Crystal & Case & Functional & Remark & Distance from Zn to Te (the 4 nearest Te) [Å] & Stretching force constant between Zn and Te (the 4 nearest Te) [eV/Å²] \\
\hline
CdTe & $\mathrm{Zn_{Cd}}$ defect, neutral & HSE06 & its small supercell probably lowers the symmetry; a lower structure may have been missed; this charge state may not be the stable one & 2.70 & 2.6 \\